compound	case	method	remark	solute binding energy at the most stable site relative to a substitutional site in bulk Au, negative if bound [eV]
Pb at the Σ5 (310)[001] symmetric tilt grain boundary in fcc Au	one solute atom per 0.54 nm²	RPBE	the same calculation in r2SCAN missed its lab check	-0.85